We ran GGA-PBEsol on Heusler NbCo₂Al (Fm3̄m) (+0.8% biaxial strain in the (001) plane) and found that its lowest optical-branch frequency at the BZ center (negative for an imaginary mode) is 206.5 cm^-1.
When ordered Cs₀.₇₅Rb₀.₂₅I (Cmmm) is calculated with GGA-PBEsol, the lowest optical-branch frequency at the BZ center (negative for an imaginary mode) is 19.74 cm^-1, the average high-frequency dielectric constant is 2.874 and the zero-frequency electronic refractive index (directional average) is 1.695.
We ran r²SCAN on Hf₅Pt₃ (P4̄m2) and found that its lowest optical-branch frequency at the BZ center (negative for an imaginary mode) is 61.67 cm^-1.
When MnCoAl (P4/nmm) is calculated with HSE12 (remark: doubtful: it relaxed to a cell whose proportions differ from the given one's by over 8%), the lowest optical-branch frequency at the BZ center (negative for an imaginary mode) is 108.2 cm^-1.